First-principles data

Crystal & Space group & System & Theory & Formation energy E_f [eV] \\
\hline
NbMoAlC & P-6m2 & neutral Mo vacancy, 32-atom cell, from the pure elements & DFT (PBE) & 2.08 \\